DFT results

Calculations on GeH4 (No. 217) with HSE06+D3 yield a calculated smallest direct gap of 7.598 eV and a median energy of the optical transitions of 9.676 eV.
With MACE-MPA-0 (machine-learned potential), we obtain for Mg2Ta2O7 (No. 12) (remark: without LO-TO splitting) a top optical phonon of 894 cm-1.
With r2SCAN, we obtain for Ca2Cu6P5 (No. 139) (-0.8% equibiaxial strain in (001)) a density of states within about 0.4 eV of the Fermi level of 0.190 states/eV per atom, an energy relative to the unstrained cell of 1.278 meV/atom and a mean in-plane stress, positive in tension of -1.457 GPa.
With r2SCAN, we obtain for SrLaAgSTe2 (No. 63) a mean electron mass of 0.61 m_e.
Calculations on ZrTaSnSe6 (No. 8) (using the ZrTaSnS6 cell parameters) with HSEsol yield a calculated band gap of 0.0 eV.
Calculations on LaLuRu2O6 (No. 146) with PBEsol yield an energy of formation of -2.0 eV/atom.
Calculations on CsAsH (No. 12) with SCAN yield a calculated smallest direct gap of 0.974 eV.
Calculations on MnGeO2 (P4/nmm) with r²SCAN+rVV10 yield a net moment of 1.2 μB/atom.
With revM11, we obtain for MgCdHg4S6 (Cm) a calculated smallest direct gap of 5.912 eV.
Calculations on Ni5In3 (No. 65) with SevenNet-l3i5 (machine-learned potential) (remark: without LO-TO splitting) yield a top optical phonon of 222 cm-1.
With GFN1-xTB (tight binding), we obtain for B3AlP3As (No. 25) a transverse speed of sound in a polycrystal of 4.770 km/s and an elastic Debye temperature of 649.9 K.
Calculations on Ag2CdGeS3Se (No. 8) with PBEsol yield a volume of 23 Å³/atom.